Relaxed structures from a DFT study of interstitial Al at the C core of the Lomer edge dislocation in SiC (F-43m)

They can include metastable forms and reference structures, such as a clean host or a free molecule. Learned potentials proposed many of the starting structures, and made any amorphous part.

The defect in the dipole's cell (AlC280Si280, charge +1), relaxed in r2SCAN:
561
Lattice="15.3561 -15.482 -1.5404 15.3562 15.482 1.5401 0 0 12.3218" pbc="T T T"
Si 15.361 -13.811 0.006
C 17 -12.718 0.005
C 13.963 -12.639 0.008
Si 15.758 -9.394 0.005
Si 18.834 -9.438 0.005
Si 12.748 -9.32 0.006
Si 9.73 -9.22 0
C 14.284 -8.265 0.005
C 17.32 -8.301 0.005
C 20.435 -8.345 0.006
C 8.187 -8.209 0
C 11.272 -8.219 0.002
Si 6.651 -5.173 0.002
Si 9.723 -5.172 0.002
Si 12.727 -5.082 0.003
Si 15.719 -4.995 0.004
Si 18.803 -4.951 0.005
Si 21.948 -4.886 0.011
Si 25.14 -4.886 0.011
C 8.187 -4.186 0.002
C 5.183 -4.068 0.002
C 11.191 -4.068 0.002
C 14.153 -3.913 0.004
C 17.198 -3.864 0.005
C 20.325 -3.787 0.008
C 26.763 -3.787 0.008
C 23.544 -3.701 0.015
Si 7.043 -1.049 0.002
Si 9.332 -1.049 0.002
Si 4.208 -0.681 0.004
Si 12.167 -0.681 0.003
Si 1.196 -0.585 0.005
Si 15.179 -0.585 0.004
Si 18.191 -0.523 0.013
Si 28.896 -0.523 0.013
Si 21.175 -0.332 0.047
Si 25.912 -0.332 0.046
C 15.091 -14.903 1.543
Si 14.096 -11.557 1.548
Si 17.14 -11.627 1.546
C 18.771 -10.555 1.546
C 15.681 -10.485 1.547
C 12.689 -10.378 1.544
Si 8.187 -7.196 1.541
Si 11.27 -7.198 1.542
Si 14.286 -7.2 1.545
Si 17.322 -7.192 1.546
Si 20.431 -7.199 1.547
Si 23.544 -7.2 1.547
C 6.642 -6.188 1.542
C 9.732 -6.188 1.542
C 12.773 -6.128 1.544
C 15.783 -6.085 1.546
C 18.863 -6.071 1.546
C 21.985 -6.026 1.548
Si 8.187 -3.183 1.543
Si 5.258 -3.026 1.544
Si 11.116 -3.026 1.543
Si 14.02 -2.829 1.545
Si 23.544 -2.51 1.529
C 6.774 -2.055 1.543
C 9.6 -2.055 1.543
C 3.944 -1.762 1.543
C 12.43 -1.762 1.543
C 15.434 -1.673 1.544
C 18.505 -1.615 1.547
C 28.582 -1.615 1.547
C 21.675 -1.455 1.533
C 25.413 -1.455 1.533
Si 6.25 1.436 1.544
Si 10.125 1.436 1.544
Si 3.076 1.601 1.545
Si 13.298 1.601 1.545
Si 16.37 1.67 1.546
Si 22.214 2.053 1.498
Si 24.873 2.053 1.498
C 8.187 2.412 1.545
C 4.798 2.659 1.545
C 11.577 2.659 1.545
C 14.731 2.764 1.545
C 17.768 2.843 1.548
C 20.667 3.043 1.543
C 26.42 3.043 1.543
C 23.544 3.26 1.499
Si 6.624 5.952 1.546
Si 9.75 5.952 1.546
Si 12.896 6.044 1.546
Si 15.973 6.088 1.546
Si 18.983 6.162 1.546
Si 22 6.262 1.54
C 8.187 7.122 1.546
C 11.296 7.137 1.546
C 14.411 7.181 1.545
C 17.447 7.216 1.545
C 20.459 7.263 1.542
Si 19.003 10.4 1.543
Si 12.928 10.531 1.545
Si 16.012 10.487 1.545
C 14.532 11.618 1.546
C 17.578 11.569 1.544
Si 17.059 -2.768 1.551
Si 20.206 -2.671 1.555
Si 26.882 -2.672 1.555
Si 19.368 1.779 1.556
Si 27.719 1.779 1.555
Si 15.33 -13.818 3.084
C 13.93 -12.652 3.085
C 16.982 -12.723 3.085
Si 15.754 -9.395 3.086
Si 18.833 -9.438 3.086
Si 12.741 -9.325 3.082
Si 9.725 -9.23 3.074
C 14.279 -8.268 3.085
C 17.318 -8.301 3.086
C 20.434 -8.344 3.087
C 8.187 -8.214 3.079
C 11.266 -8.224 3.08
Si 6.651 -5.172 3.082
Si 9.723 -5.172 3.082
Si 12.727 -5.081 3.084
Si 15.72 -4.994 3.087
Si 18.806 -4.949 3.089
Si 21.957 -4.864 3.083
Si 25.13 -4.864 3.083
C 8.187 -4.185 3.083
C 5.183 -4.068 3.083
C 11.192 -4.067 3.083
C 14.154 -3.913 3.085
C 17.199 -3.864 3.089
C 20.321 -3.789 3.089
C 26.766 -3.789 3.089
C 23.544 -3.662 3.074
Si 7.04 -1.046 3.083
Si 9.335 -1.046 3.083
Si 4.19 -0.681 3.084
Si 12.184 -0.681 3.084
Si 1.147 -0.584 3.084
Si 15.227 -0.584 3.084
Si 18.324 -0.513 3.085
Si 28.764 -0.513 3.085
Si 21.516 -0.355 3.082
Si 25.571 -0.355 3.082
C 5.907 0.377 3.084
C 10.468 0.376 3.084
C 2.815 0.516 3.084
C 13.559 0.516 3.084
C 16.64 0.579 3.083
C 19.731 0.677 3.083
C 27.356 0.677 3.083
C 22.723 1.053 3.055
C 24.364 1.053 3.055
Si 8.187 3.582 3.086
Si 4.917 3.765 3.086
Si 11.457 3.765 3.086
Si 14.59 3.855 3.087
Si 17.635 3.925 3.088
Si 20.593 4.091 3.076
Si 26.494 4.091 3.076
Si 23.544 4.246 3.053
C 6.601 4.792 3.086
C 9.774 4.792 3.086
C 12.959 4.927 3.086
C 16.05 4.997 3.087
C 19.041 5.104 3.084
C 22.016 5.241 3.07
C 25.071 5.241 3.07
Si 11.3 8.282 3.087
Si 14.409 8.29 3.086
Si 17.445 8.282 3.085
Si 20.461 8.284 3.083
C 12.868 9.411 3.087
C 15.947 9.397 3.086
C 18.957 9.354 3.084
C 9.746 9.456 3.088
Si 14.672 12.714 3.091
Si 17.711 12.653 3.086
C 16.297 13.809 3.084
C 15.08 -14.906 4.625
Si 14.084 -11.564 4.623
Si 17.133 -11.63 4.625
C 18.767 -10.556 4.625
C 15.673 -10.489 4.625
C 12.681 -10.382 4.622
Si 8.187 -7.198 4.619
Si 11.268 -7.199 4.62
Si 14.287 -7.198 4.622
Si 17.324 -7.191 4.626
Si 20.434 -7.194 4.625
Si 23.544 -7.194 4.625
C 6.643 -6.189 4.621
C 9.732 -6.189 4.621
C 12.773 -6.128 4.622
C 15.785 -6.084 4.625
C 18.863 -6.07 4.628
C 21.989 -6.018 4.624
Si 8.187 -3.182 4.623
Si 5.254 -3.024 4.623
Si 11.12 -3.024 4.623
Si 14.03 -2.826 4.624
Si 17.081 -2.759 4.626
Si 20.24 -2.66 4.626
Si 26.847 -2.66 4.626
Si 23.544 -2.516 4.621
C 6.772 -2.054 4.623
C 9.602 -2.054 4.623
C 3.937 -1.762 4.624
C 12.438 -1.762 4.624
C 15.452 -1.671 4.624
C 18.544 -1.609 4.625
C 28.543 -1.609 4.625
C 21.758 -1.474 4.621
C 25.33 -1.474 4.621
Si 6.242 1.435 4.625
Si 10.133 1.435 4.625
Si 3.061 1.598 4.625
Si 13.314 1.598 4.625
Si 16.401 1.664 4.625
Si 19.421 1.76 4.624
Si 27.666 1.76 4.623
Si 22.251 2.075 4.605
Si 24.836 2.075 4.605
C 8.187 2.412 4.625
C 4.789 2.658 4.625
C 11.585 2.658 4.625
C 14.749 2.759 4.625
C 17.801 2.83 4.625
C 20.695 3.037 4.619
C 26.392 3.037 4.619
C 23.544 3.304 4.613
Si 6.624 5.953 4.626
Si 9.751 5.953 4.626
Si 12.898 6.044 4.627
Si 15.977 6.087 4.626
Si 18.989 6.157 4.622
Si 22.006 6.252 4.614
C 8.187 7.123 4.627
C 11.296 7.138 4.627
C 14.413 7.181 4.627
C 17.452 7.213 4.625
C 20.465 7.257 4.62
Si 19.003 10.401 4.624
Si 12.925 10.533 4.629
Si 16.01 10.488 4.627
C 14.531 11.618 4.629
C 17.577 11.569 4.625
Si 15.33 -13.819 6.164
C 13.929 -12.652 6.166
C 16.981 -12.723 6.165
Si 15.756 -9.394 6.163
Si 18.834 -9.437 6.164
Si 12.748 -9.317 6.155
Si 9.728 -9.22 6.16
C 14.284 -8.264 6.159
C 17.319 -8.301 6.165
C 20.436 -8.343 6.165
C 8.187 -8.209 6.161
C 11.27 -8.22 6.161
Si 6.651 -5.172 6.162
Si 9.724 -5.172 6.162
Si 12.73 -5.08 6.162
Si 15.725 -4.991 6.164
Si 18.813 -4.944 6.166
Si 21.962 -4.865 6.165
Si 25.126 -4.866 6.165
C 8.187 -4.185 6.162
C 5.181 -4.067 6.163
C 11.193 -4.067 6.163
C 14.157 -3.911 6.164
C 17.207 -3.859 6.166
C 20.331 -3.782 6.167
C 26.756 -3.783 6.167
C 23.544 -3.673 6.165
Si 7.039 -1.045 6.164
Si 9.336 -1.045 6.163
Si 4.185 -0.681 6.164
Si 12.189 -0.681 6.164
Si 1.138 -0.584 6.165
Si 15.236 -0.584 6.164
Si 18.338 -0.514 6.165
Si 28.749 -0.513 6.165
Si 21.533 -0.36 6.157
Si 25.554 -0.36 6.157
C 5.903 0.376 6.164
C 10.472 0.376 6.164
C 2.808 0.514 6.165
C 13.566 0.514 6.165
C 16.651 0.576 6.165
C 19.748 0.672 6.166
C 27.339 0.673 6.166
C 22.724 1.061 6.166
C 24.363 1.061 6.166
Si 8.187 3.582 6.165
Si 4.914 3.764 6.165
Si 11.461 3.764 6.165
Si 14.598 3.852 6.165
Si 17.647 3.918 6.164
Si 20.604 4.091 6.157
Si 26.483 4.091 6.157
Si 23.544 4.268 6.157
C 6.599 4.791 6.166
C 9.775 4.791 6.166
C 12.963 4.925 6.166
C 16.058 4.993 6.165
C 19.05 5.1 6.162
C 22.015 5.25 6.162
C 25.072 5.25 6.162
Si 11.297 8.288 6.165
Si 14.407 8.291 6.166
Si 17.443 8.284 6.162
Si 20.462 8.283 6.16
C 12.867 9.411 6.168
C 15.946 9.398 6.165
C 18.958 9.353 6.162
C 9.742 9.464 6.164
Si 14.649 12.723 6.166
Si 17.7 12.656 6.164
C 16.278 13.811 6.165
C 15.088 -14.904 7.708
Si 14.099 -11.555 7.701
Si 17.142 -11.627 7.703
C 18.773 -10.555 7.704
C 15.683 -10.484 7.702
C 12.703 -10.363 7.692
Si 8.187 -7.195 7.702
Si 11.271 -7.197 7.701
Si 14.288 -7.199 7.702
Si 17.325 -7.19 7.705
Si 20.433 -7.197 7.705
Si 23.544 -7.199 7.706
C 6.641 -6.188 7.702
C 9.733 -6.188 7.702
C 12.776 -6.127 7.702
C 15.786 -6.084 7.703
C 18.866 -6.068 7.706
C 21.987 -6.022 7.705
Si 8.187 -3.182 7.703
Si 5.254 -3.025 7.703
Si 11.12 -3.024 7.703
Si 14.031 -2.826 7.704
Si 17.081 -2.759 7.705
Si 20.237 -2.661 7.704
Si 26.851 -2.661 7.704
Si 23.544 -2.518 7.701
C 6.772 -2.055 7.703
C 9.602 -2.055 7.703
C 3.936 -1.763 7.704
C 12.438 -1.762 7.704
C 15.453 -1.672 7.705
C 18.544 -1.608 7.708
C 28.543 -1.608 7.708
C 21.754 -1.469 7.707
C 25.333 -1.47 7.707
Si 6.242 1.435 7.704
Si 10.133 1.435 7.704
Si 3.06 1.598 7.705
Si 13.315 1.598 7.705
Si 16.401 1.663 7.705
Si 19.42 1.762 7.702
Si 27.667 1.762 7.702
Si 22.248 2.083 7.701
Si 24.839 2.083 7.7
C 8.187 2.412 7.705
C 4.789 2.658 7.705
C 11.586 2.657 7.705
C 14.75 2.758 7.705
C 17.802 2.829 7.706
C 20.694 3.04 7.706
C 26.393 3.04 7.706
C 23.544 3.303 7.716
Si 6.624 5.954 7.705
Si 9.75 5.954 7.705
Si 12.897 6.044 7.704
Si 15.975 6.088 7.703
Si 18.982 6.165 7.696
Si 22.003 6.262 7.7
C 8.187 7.125 7.705
C 11.295 7.139 7.705
C 14.411 7.181 7.705
C 17.447 7.218 7.7
C 20.461 7.262 7.701
Si 19.001 10.402 7.702
Si 12.918 10.538 7.706
Si 16.006 10.491 7.704
C 14.524 11.623 7.706
C 17.573 11.57 7.704
Si 15.363 -13.812 9.245
C 17 -12.718 9.244
C 13.966 -12.64 9.242
Si 15.759 -9.393 9.244
Si 18.835 -9.438 9.245
Si 12.75 -9.319 9.241
Si 9.732 -9.217 9.244
C 14.285 -8.265 9.243
C 17.321 -8.3 9.244
C 20.436 -8.344 9.245
C 8.187 -8.209 9.242
C 11.273 -8.218 9.242
Si 6.651 -5.173 9.242
Si 9.724 -5.172 9.242
Si 12.729 -5.081 9.243
Si 15.722 -4.994 9.243
Si 18.807 -4.947 9.247
Si 21.951 -4.882 9.246
Si 25.136 -4.882 9.245
C 8.187 -4.186 9.242
C 5.181 -4.068 9.243
C 11.193 -4.068 9.243
C 14.156 -3.913 9.243
C 17.203 -3.863 9.244
C 23.544 -3.688 9.238
Si 7.039 -1.046 9.244
Si 9.335 -1.046 9.243
Si 4.189 -0.681 9.245
Si 12.186 -0.681 9.244
Si 1.146 -0.585 9.246
Si 15.229 -0.585 9.246
Si 18.322 -0.514 9.248
Si 28.765 -0.514 9.248
Si 21.482 -0.349 9.221
Si 25.605 -0.349 9.221
C 5.906 0.376 9.245
C 10.469 0.376 9.245
C 2.814 0.515 9.246
C 13.561 0.515 9.246
C 16.643 0.578 9.248
Si 8.187 3.582 9.244
Si 4.918 3.765 9.244
Si 11.457 3.765 9.244
Si 14.589 3.855 9.243
Si 17.632 3.927 9.241
Si 20.575 4.121 9.228
Si 26.512 4.121 9.228
C 6.601 4.792 9.245
C 9.774 4.792 9.245
C 12.958 4.927 9.244
C 16.048 4.997 9.243
C 19.027 5.119 9.232
C 22.01 5.255 9.244
C 25.077 5.255 9.244
Si 11.298 8.284 9.245
Si 14.406 8.291 9.245
Si 17.442 8.283 9.242
Si 20.459 8.285 9.241
C 12.865 9.414 9.247
C 15.945 9.398 9.243
C 18.955 9.355 9.242
C 9.744 9.459 9.245
Si 14.65 12.723 9.245
Si 17.7 12.655 9.244
C 16.278 13.81 9.245
C 20.331 -3.778 9.251
C 26.756 -3.779 9.25
C 19.735 0.678 9.255
C 27.352 0.678 9.254
C 22.714 1.059 9.292
C 24.373 1.059 9.292
Si 23.544 4.277 9.255
C 15.166 -14.898 10.785
Si 14.104 -11.553 10.787
Si 17.146 -11.626 10.786
C 18.775 -10.554 10.786
C 15.686 -10.483 10.785
C 12.701 -10.369 10.786
Si 8.187 -7.195 10.783
Si 11.272 -7.197 10.784
Si 14.287 -7.2 10.785
Si 17.323 -7.192 10.785
Si 20.43 -7.201 10.786
Si 23.544 -7.202 10.787
C 6.641 -6.188 10.783
C 9.733 -6.188 10.783
C 12.775 -6.127 10.784
C 15.785 -6.085 10.785
C 18.863 -6.071 10.786
C 21.985 -6.026 10.787
Si 8.187 -3.183 10.783
Si 5.256 -3.026 10.783
Si 11.118 -3.026 10.783
Si 14.023 -2.83 10.784
Si 17.067 -2.769 10.784
Si 20.218 -2.673 10.795
Si 26.87 -2.674 10.795
Si 23.544 -2.632 10.795
C 6.773 -2.056 10.783
C 9.601 -2.056 10.783
C 3.942 -1.763 10.785
C 12.432 -1.763 10.785
C 15.44 -1.673 10.786
C 18.521 -1.61 10.791
C 28.566 -1.61 10.79
C 21.744 -1.423 10.806
C 25.344 -1.424 10.805
Si 6.25 1.436 10.784
Si 10.125 1.436 10.784
Si 3.077 1.601 10.785
Si 13.298 1.6 10.785
Si 16.368 1.67 10.785
Si 19.366 1.782 10.791
Si 27.721 1.782 10.791
Si 22.154 2.156 10.789
Si 24.933 2.155 10.789
C 8.187 2.412 10.784
C 4.798 2.659 10.785
C 11.577 2.659 10.785
C 14.73 2.764 10.784
C 17.765 2.842 10.782
C 20.622 3.095 10.76
C 26.464 3.095 10.76
C 23.544 3.292 10.801
Si 6.625 5.952 10.786
Si 9.75 5.952 10.785
Si 12.896 6.044 10.785
Si 15.972 6.088 10.784
Si 18.981 6.163 10.782
Si 21.999 6.265 10.784
C 8.187 7.123 10.786
C 11.295 7.138 10.785
C 14.41 7.181 10.785
C 17.446 7.217 10.783
C 20.457 7.264 10.782
Si 19.002 10.4 10.783
Si 12.924 10.535 10.787
Si 16.009 10.487 10.784
C 14.528 11.619 10.784
C 17.575 11.569 10.784
Al 23.542 0.041 11.332
C 5.917 0.377 12.325
C 10.457 0.377 12.325
C 2.843 0.517 12.326
C 13.532 0.517 12.326
C 16.565 0.584 12.325
C 19.516 0.683 12.34
C 27.571 0.683 12.34
C 22.206 1.084 12.252
C 24.881 1.083 12.252
Si 8.187 3.582 12.326
Si 4.92 3.765 12.326
Si 11.455 3.765 12.326
Si 14.585 3.856 12.326
Si 17.627 3.928 12.327
Si 20.579 4.109 12.33
Si 26.508 4.109 12.33
Si 23.544 4.279 12.324
C 6.602 4.792 12.326
C 9.773 4.792 12.326
C 12.956 4.928 12.326
C 16.044 4.999 12.325
C 19.029 5.113 12.326
C 22.007 5.255 12.323
C 25.08 5.255 12.323
Si 11.3 8.281 12.327
Si 14.408 8.289 12.326
Si 17.443 8.282 12.325
Si 20.459 8.285 12.324
C 12.868 9.411 12.326
C 15.946 9.397 12.325
C 18.955 9.355 12.324
C 9.746 9.456 12.328
Si 14.664 12.713 12.324
Si 17.707 12.652 12.324
C 16.29 13.809 12.326
